gas-phase reaction InEt2 → InEt + Et by r²SCAN-D4//PBE0-D3(BJ) (remark: not checked against measurements) → bond-breaking enthalpy at 298 K 90.7 kJ/mol
the gas-phase reaction TiCl3(O2CH) → TiCl3 + O2CH by ωB97M(2)//PBE0-D3(BJ) (remark: not checked against measurements) → bond-breaking enthalpy at 298 K 393.4 kJ/mol
gas-phase reaction Sn(NMe2)(OH)3 → Sn(NMe2)(OH)2 + OH by r²SCAN-D4//PBE0-D3(BJ) (remark: not checked against measurements) → bond-breaking enthalpy at 298 K 321.7 kJ/mol
the gas-phase reaction Sn(SiH3)Cl3 → SnCl3 + SiH3 by ωB97M-V//PBE0-D3(BJ) → bond-breaking enthalpy at 298 K 270.5 kJ/mol, reaction Gibbs free energy at 298 K and 1 bar 222 kJ/mol, reaction Gibbs free energy at 500 K and 1 bar 188 kJ/mol, reaction Gibbs free energy at 700 K and 1 bar 154 kJ/mol
gas-phase reaction Ir(MeCp)(chd) → Ir(MeCp) + chd, chd: 1,3-cyclohexadiene by ωB97M-V//PBE0-D3(BJ) (remark: not checked against measurements) → bond-breaking enthalpy at 298 K 456.5 kJ/mol, reaction Gibbs free energy at 298 K and 1 bar 391 kJ/mol, reaction Gibbs free energy at 500 K and 1 bar 345 kJ/mol, reaction Gibbs free energy at 700 K and 1 bar 300 kJ/mol
the gas-phase reaction Sr(dmae)2 → Sr(dmae) + dmae, dmae: 2-dimethylaminoethoxo by ωB97M-V//PBE0-D3(BJ) (remark: not checked against measurements) → bond-breaking enthalpy at 298 K 436.9 kJ/mol, reaction Gibbs free energy at 298 K and 1 bar 377 kJ/mol, reaction Gibbs free energy at 500 K and 1 bar 333 kJ/mol, reaction Gibbs free energy at 700 K and 1 bar 289 kJ/mol
gas-phase reaction TiCl(OiPr)3 → Ti(OiPr)3 + Cl by r²SCAN-D4//PBE0-D3(BJ) → bond-breaking enthalpy at 298 K 451.5 kJ/mol
gas-phase reaction TaCl5 → TaCl4 + Cl by ωB97M-V//PBE0-D3(BJ) → bond-breaking enthalpy at 298 K 341.2 kJ/mol, reaction Gibbs free energy at 298 K and 1 bar 297 kJ/mol, reaction Gibbs free energy at 500 K and 1 bar 267 kJ/mol, reaction Gibbs free energy at 700 K and 1 bar 237 kJ/mol